- BeCH4Br2 (Ama2, orthorhombic): the Bethe-Salpeter equation for an X-ray absorption spectrum (on r2SCAN's bands) BSE-calculated cross-section σ at the first peak of the beryllium K-edge NEXAFS spectrum 29.6 Mb
- BeNH (P4/nmm, tetragonal): the Bethe-Salpeter equation for an X-ray absorption spectrum (on r2SCAN's bands) BSE-calculated cross-section σ at the first peak of the beryllium K-edge NEXAFS spectrum 2.500 Mb